Simulation summary

| Crystal | Symmetry | Case | Method | Result |
|---|---|---|---|---|
| rhombohedral MgZn4O5 | R3m, rhombohedral | - | MACE-MPA-0 (machine-learned potential) | bulk modulus B 127 GPa |
| Fe7Ni2 | - | (0001) thin film, ~7 Å thick ({111} of the parent cubic lattice), outermost Fe replaced by Ru | DFT-PBEsol | magnetic moment 1.5 Bohr magnetons per atom |
| hexagonal molybdenum digermanide (MoGe2) | P6222, hexagonal | (0001)-oriented surface, film 9.0 angstroms in thickness | MACE-MPA-0 (machine-learned potential) | surface energy γ 1.1 J/m2 |
| La2Ag3CuAl4 | P-4m2 | - | r2SCAN+SOC | electronic density of states near the Fermi level (within about 0.4 eV) 0.587 states/eV per atom |